Crystal; Space group; System; Method; Coherence fraction κC/κL at room temperature (MLIP, BTE) [%]; Fractional four-phonon scattering rate Γ4/Γ_tot of heat-carrying phonons at room temperature from the Boltzmann transport equation (BTE) using an ML interatomic potential [%]; Phonon MFP at 50% of cumulative κL at room temperature from the Boltzmann transport equation with an MLIP [nm]
Cs2SnO2Te; Cmc21; temperature: 300; Boltzmann equation in PET-MAD, on a structure that the potential relaxed and DFT didn't; 20; 16; 7.7
Ca3LaBi3; R3c; temperature: 300; Boltzmann equation in PET-MAD, on a structure that the potential relaxed and DFT didn't; 9; 7; 27.3
YZnSiN3; Cc; temperature: 300; Boltzmann equation in PET-MAD, on a structure that the potential relaxed and DFT didn't; 3; 4; 71.2
NaTaW2S6; P-62m; temperature: 300; Boltzmann equation in PET-MAD, on a structure that the potential relaxed and DFT didn't; 1; 12; 70.3